formula	system	theory	remark	base-10 logarithm of the unimolecular rate constant from the adsorbed state in s⁻¹ at 250 °C
amorphous SiO₂ with 4.1 OH/nm²	reaction O-H* + MoOCl4 → O-MoCl4(OH)*, 1.45 nm² cell, gas at 10 Pa	transition-state theory on HSE06-D3(BJ)//r2SCAN+rVV10	r2SCAN+rVV10 missed its lab check on sticking probabilities; one patch of a glass that a learned potential made; the slab has a lower form; with estimated vibrations	4.5
amorphous Si3N4 with 4.3 NH2 and 4.3 NH per nm², carrying the product of N-H* + Mo(NtBu)2(NMe2)2 → N-Mo(NtBu)2(NMe2)* + HNMe2	reaction Mo(NtBu)2(NMe2)* + H2 → MoH(NtBu)(NHtBu)(NMe2)*, 2.33 nm² cell, gas at 10 Pa	transition-state theory on optB88-vdW//r2SCAN+rVV10	not checked against measurements; its edge-sharing tetrahedra may be unusually reactive; one patch of a glass that a learned potential made; the slab has a lower form; with estimated vibrations	-2.4
amorphous Al₂O₃ with 7.2 OH/nm²	reaction C3H9Si* + H2 → C3H10Si + H* at a full inhibitor layer of hexamethyldisilazane (bound by SiMe3(NHSiMe3) + H* → SiC3H9* + SiC3H11N; 2.7 per nm²), 1.11 nm² cell, gas at 10 Pa	transition-state theory on rev-vdW-DF2//r2SCAN+rVV10	r2SCAN+rVV10 missed its lab check on layers' densities and losses; one patch of a glass that a learned potential made; the slab has a lower form; with estimated vibrations	-11.0